Simulation summary

Formula	System	Method	Remark	Infrared intensity per cell for polarization perpendicular to the surface [km/mol]
α-cristobalite SiO2(101) with 4.9 single silanols per nm²	band of the torsion of OH bonded to Si (mixed with the bend of OH bonded to Zr; one mode per cell) at the reacting site before the step Zr-O-H* + Hf(NMe2)4 → Zr-O-Hf(NMe2)3* + HNMe2 (earlier: ZrCl4 binds at O-H and loses Cl as HCl, then H2O replaces the grafted group's Cl with OH, releasing HCl (three times)), 1.6 nm² cell	rev-vdW-DF2	not checked against measurements	8.2